Q: What does DFT-r2SCAN give for a (001)-oriented surface of CaCdO2 (space group I41/amd, tetragonal) (against: water)?
A: The semilocal ionisation energy is 4.36 eV and the semilocal electron affinity is 2.60 eV.

Q: What does r2SCAN+U give for NaFe2F6 (space group Pc)?
A: The volume is 12.8 Å³ per atom.